| crystal | symmetry | case | method | surface formation energy [J m-2] |
|---|---|---|---|---|
| AlInN₂ | No. 166 | (112̄0) surface, 9.2 Å slab | LDA | 2.13 |